Computed values

At the PET-MAD-S 1.6 (machine-learned potential) level, the (100) facet of BaAg₂InSn in Imm2 (film thickness 9.4 Å) shows a specific surface energy of 0.70 J m⁻².
According to MACE-MPA-0 (machine-learned potential), the (100) surface of Cs2SrPb2Se4 in C2/m (8.3 Å film) has a specific surface energy of 0.14 J m⁻².
According to r2SCAN+SOC, the (001) surface of Pd4As in P-421c (11.3 Å film) (remark: doubtful: it includes the strain energy of another functional's geometry) has a specific surface energy of 1.54 J m⁻².
At the SOGGA level, the (100) facet of U₂Fe₂Sn in P4/mbm (film thickness 3.6 Å) (remark: doubtful: it includes the strain energy of another functional's geometry) shows a specific surface energy of 2.11 J m⁻².